DFT results

## ZnCdTe2 (P-4m2, No. 115)
DFT-r2SCAN results
remark: doubtful: it includes the strain energy of another functional's geometry
alloy formation enthalpy from the F-43m parent compounds ZnTe and CdTe: 12.44 meV per atom